bixbyite yttrium(III) oxide, Al–N complex (Al_Y–N_O), in its lowest form at each charge by HSE06 hybrid DFT (remark: not checked against measurements) => transition level above valence band (0/-1) 2.79 eV, pressure coefficient of the transition level's height above the valence band (0/-1) 2 meV/GPa, pressure coefficient of the transition level's depth below the conduction band (0/-1) 27 meV/GPa
clean amorphous Al2O3 surface, one impact of a neutral 50 eV Ar atom, incident along the normal, on a line that passes 0.83 Å from O 1.5 Å below the top and 1.21 Å from Al 1.9 Å below the top, slab at 0 K, depths below the host's highest atom, negative above it by r2SCAN molecular dynamics (remark: one trajectory, not a mean; a learned potential made the glass) => kinetic energy of the projectile (at 0.8 fs) 50.02 eV, kinetic energy of the projectile (at 5 fs) 49.79 eV, kinetic energy of the projectile (at 9.2 fs) 47.86 eV, kinetic energy of the projectile (at 13.5 fs) 39.12 eV, kinetic energy of the projectile (at 17.1 fs) 27.26 eV, kinetic energy of the projectile (at 19.1 fs) 21.68 eV
a-In-Ga-O (cation ratio In:Ga = 1:2), O atom (bonded to 1 In and 2 Ga at 1.90 to 2.15 Å), defect-free, quenched sample 5 by r2SCAN with semicore states (remark: such values missed their lab check; a learned potential made the glass) => quadrupole coupling C_Q of ¹⁷O 3.09 MHz
hydrogenated amorphous silicon, with 10% H (modelled as H12Si108), reaction Si-H + NH3 → Si-NH2 + H2 of one molecule with one Si-H bond, at one 1.5 Å bond picked as typical, with the attacked Si bonded to H at 1.50, Si at 2.33, Si at 2.35 and Si at 2.48 Å, and the leaving H to 1 Si by PBE0-D3(BJ) on r2SCAN+rVV10 geometries (remark: the same calculation in r2SCAN+rVV10 missed its lab check on reaction energies; a learned potential made the glass; some cells of the glass have a lower form) => reaction energy (from the free gas and the empty glass, with the by-product removed to the gas, negative if favourable) -0.05 eV
zinc-blende gallium(III) phosphide (#216), Pb on the Ga site (Pb_Ga) by DD-RSH-CAM (remark: this method missed its lab check) => highest stable charge 1 e, lowest stable charge -1 e
transition state of the gas-phase oxidative addition Ru(Me-amd)2(CO) + CH4 → RuH(Me-amd)2(CH3)(CO), singlet path, step 2 of 2; Me-amd: N,N'-dimethylacetamidinate by ωB97X-D3(BJ) => magnitude of the imaginary frequency 116 cm-1, C-H distance (additional bond between the two reactants) 1.39 Å, C-H Mayer bond order (additional bond between the two reactants) 0.41, total Hirshfeld charge on the first reactant's atoms 0.17 e
amorphous 1:1:2 indium-gallium-zinc oxide, O atom (neighbours Ga at 1.98 Å (which has 4 O), In at 2.06 Å (6 O), In at 2.09 Å (5 O); 2.55 Å from the defect) at interstitial H (charge -1; as H on metal; nearest metals Zn at 1.6 Å, Ga at 1.7 Å, Ga at 3.5 Å, In at 3.5 Å and In at 3.6 Å) by LAK ΔSCF on r2SCAN geometries (remark: not checked against measurements; a learned potential made the glass; usually not the lowest form at this charge; without the cell's charged background, about 0.2 eV higher per unit of positive charge) => core-level O 1s binding-energy shift (relative to its element's mean in the defect-free film) -0.47 eV
fully OH-capped 4H-SiC(0001) surface, one OH per topmost Si, ordered monolayer of the silanetriol C6H3F5O3Si (O-H* + R-Si(OH)3 → O-Si(OH)2R* + H2O, R = pentafluorophenyl) by r2SCAN+rVV10 on rev-vdW-DF2 geometries (remark: not checked against measurements; on the hexagonally stacked one of this polytype's two terraces; the silanes aren't cross-linked; a small difference, which magnifies errors) => reaction energy per added molecule (on going from 3.05 to 3.49 per nm², negative if favourable) 1.5 eV, reaction energy per added molecule (on going from 3.49 to 4.07 per nm², negative if favourable) 2.5 eV
zinc-blende ZnS(110), with one H2S for each top Zn, a third of them split into SH and H, surface S atom (bonded to Zn, and to W of the adsorbate; accepting 2 H bonds from S; 0.2 Å below the adsorbate-free surface's top heavy atom) beside the adsorbed product of the step S-H* + WF6 → S-WF5* + HF, coverage 0.82 per nm² by r2SCAN ΔSCF on r2SCAN+rVV10 geometries (remark: its lab check passed, but had no case like this; the surface is metastable, as it has a lower form; the product may have lower forms; less sure, as electrons probably drifted into a level that the hole pulls down) => core-level S 2p3/2 binding energy (from the vacuum level of the adsorbate-free surface, calibrated to one measured line) 166.62 eV, core-level S 2p3/2 binding-energy shift (relative to the substrate's own line) 0.26 eV, final-state (screening) part of the S 2p3/2 shift (relative to the substrate's own line) 0.29 eV
GaAs(110) passivated by one OH on each outermost Ga and one H on each outermost As, etch step *Ga + *AsH + HF(g) + NH3(g) → *Ga-F + *AsH-H + NH3(g) (HF splitting its H-F bond over Ga and AsH, with NH3 as the proton's relay), 1.35 nm² cell by r2SCAN+rVV10 (remark: not checked against measurements; the surface is metastable, as it has a lower form) => activation barrier (from an intermediate) 2.08 eV, transition-state energy (relative to the separated reactants) 0.49 eV
2H-WSe2 (P63/mmc), O on Se's site next to a vacancy of W, 2H polytype, at the measured lattice, charge -2, C1 but nearly Cs symmetry, local vibrational mode: the 2nd highest of 3, an asymmetric W-O-W stretch by r2SCAN meta-GGA (remark: the ground state's spin is unsure) => harmonic wavenumber 464 cm-1, harmonic wavenumber (72-site cell, one k-point) 471 cm-1, harmonic wavenumber (¹⁸O in place of ¹⁶O at the defect's O) 439 cm-1
aqueous conversion of [Mn(C5H7O2)(OH)(H2O)3] (octahedral, sextet, ligand bound by 2 carbonyl O) to [Mn(C5H7O2)(OH)(H2O)2] (trigonal bipyramidal, sextet, ligand bound by 2 carbonyl O), balanced by liquid water; ligand, in any protonation state: acetylacetonate by ωB97M-V/SMD//B3LYP-D4 with 12 explicit outer waters and a learned potential's vibrations (remark: not checked against measurements; unsure by about 10 kJ/mol) => standard Gibbs energy change at 25 °C 17.0 kJ/mol